Computed values

La3YN4 (Pm-3m)
functional: optB88-vdW
remark: doubtful: it includes the strain energy of another functional's geometry
formation energy: -1.60 eV/atom

Ba2SnO4 (No. 55)
functional: MACE-MPA-0 (machine-learned potential)
formation energy: -2.35 eV/atom

SnF4 (No. 139), 2D sheet, 1L nanosheet
functional: DFT-LDA
remark: doubtful: it includes the strain energy of another functional's geometry
formation energy: -2.52 eV/atom

ordered Sb2S1.5Te1.5 (No. 8), 2D sheet, 1L nanosheet
functional: vdW-DF-C09
remark: doubtful: it includes the strain energy of another functional's geometry
formation energy: -0.15 eV/atom

Sn2GeSe6 (No. 12)
functional: PBE+D3(BJ)
formation energy: -0.29 eV/atom

ordered InSb0.125P0.125As0.75 (No. 8)
functional: r2SCAN meta-GGA
formation energy: -0.36 eV/atom

K2Cd2O3 (No. 14)
functional: DFT (PBEsol)
formation energy: -1.16 eV/atom

In5GaP2As4 (No. 6)
functional: PBE+D3
remark: doubtful: it includes the strain energy of another functional's geometry
formation energy: -0.25 eV/atom

ordered CdS0.75Te0.25 (No. 25)
functional: WC
formation energy: -0.55 eV/atom

3R-GaSe, 2D sheet, 1L nanosheet
functional: r2SCAN+D3(BJ)
remark: doubtful: it includes the strain energy of another functional's geometry
formation energy: -0.64 eV/atom

CdZn2Se3 (No. 156)
functional: DFT (PBE)
formation energy: -0.66 eV/atom

LuInGaAlO6 (No. 8)
functional: r2SCAN meta-GGA
remark: doubtful: it includes the strain energy of another functional's geometry
formation energy: -2.72 eV/atom

Hf2ZrTi3N6 (No. 10)
functional: rSCAN
remark: doubtful: it includes the strain energy of another functional's geometry
formation energy: -1.96 eV/atom

KRbSn2O3 (No. 166)
functional: DFT (PBE)
formation energy: -1.44 eV/atom

As2SSeCl2 (No. 11)
functional: DFT-LDA
remark: doubtful: it includes the strain energy of another functional's geometry
formation energy: -0.51 eV/atom

KLiAg6Se4 (Cm)
functional: DFT (PBE)
remark: doubtful: it includes the strain energy of another functional's geometry
formation energy: -0.34 eV/atom

NaLi2C3 (No. 44)
functional: r2SCAN meta-GGA
formation energy: -0.03 eV/atom

SnOS (P213)
functional: DFT (PBE)
remark: doubtful: it includes the strain energy of another functional's geometry
formation energy: -0.72 eV/atom

AgGaO2 (No. 122)
functional: MACE-MPA-0 (machine-learned potential)
formation energy: -1.31 eV/atom

GaAlO3 (No. 8)
functional: DFT (PBEsol)
formation energy: -2.53 eV/atom

BiSbSeTe2 (No. 10), 2D sheet, 1L nanosheet
functional: r2SCAN+D3(BJ)
formation energy: -0.21 eV/atom

Li3SbS3 (R-3)
functional: DFT (PBE)
formation energy: -0.97 eV/atom

ordered GaTe0.5Se0.5 (No. 164)
functional: PET-OMat-S+D3(BJ) (machine-learned potential)
formation energy: -0.41 eV/atom

TiBiRu2O6 (No. 146)
functional: DFT (PBEsol)
formation energy: -1.47 eV/atom